Calculated properties

DyI3 (dysprosium triiodide) (space group C2/m)
functional: HSE06
remark: 4f levels left out
theoretical least direct gap: 3.53 eV
theoretical band gap with spin-orbit coupling: 3.21 eV
theoretical least direct gap with spin-orbit coupling: 3.39 eV

NiCu5Ga2 (space group P4/mmm)
functional: r2SCAN
nearest neighbours (Cu–Cu): 2.53 Å
nearest neighbours (Cu–Ga): 2.53 Å
nearest neighbours (Ni–Ga): 2.53 Å